DFT results

BiBr<sub>3</sub> in P6<sub>3</sub>22, -4.5% biaxial strain in the (0001) plane, other dimensions held by LDA → hole effective mass (harmonic mean over directions) 4.188 m_e, strain energy E<sub>s</sub> 34.86 meV/atom, direction-averaged in-plane stress σ<sub>ip</sub> (positive for tension) -4.475 GPa
PbFCl-type OSZr, +3% uniaxial strain along [110], other dimensions held by GGA-PBEsol → hole effective mass (harmonic mean over directions) 0.459 m_e, strain energy E<sub>s</sub> 10.84 meV/atom, applied uniaxial stress (σ > 0 for tension) 8.571 GPa
zeta-Nb<sub>2</sub>O<sub>5</sub>, -1.5% uniaxial strain along [100] by GGA-PBE (remark: doubtful) → hole effective mass (harmonic mean over directions) 2.597 m_e
Hf<sub>3</sub>S<sub>4</sub>Se<sub>2</sub> in P-3m1, P-3m1 order with 33% unlike pairs by optB86b-vdW → hole effective mass (harmonic mean over directions) 0.298 m_e
NaOTl in P6<sub>3</sub>mc by LDA → hole effective mass (harmonic mean over directions) 1.523 m_e
AlAs<sub>3</sub>Ga<sub>2</sub> in I-4m2 by GGA-PBEsol → hole effective mass (harmonic mean over directions) 0.125 m_e
BiSb<sub>2</sub>ScTe<sub>6</sub> in R3m by r2SCAN+D3(BJ) → hole effective mass (harmonic mean over directions) 0.281 m_e
InGaS2, sheet, on the lattice of InGaSe2 by r2SCAN+rVV10 (remark: doubtful) → hole effective mass (harmonic mean over directions) 2.219 m_e